Computed values

Calculations on CsCN in R3m with r²SCAN+rVV10 yield an average volume per atom of 24.3 Å^3/atom.